Simulation summary

Compound; Space group; Case; Method; Remark; Energy of defect formation with the Fermi level at the gap centre [eV]; Thermodynamically stable charge state at EF = E_VBM + Eg/2 [e]; Formation energy in the 0 charge state with the Fermi level at the valence band maximum [eV]
bixbyite In2O3; Ia-3; Ga on In's site, on the 8a site with 6 O neighbours at a mean 2.18 Å, with the pure elements as reservoirs; HSE; not checked against measurements; -0.32; 0.00; -0.32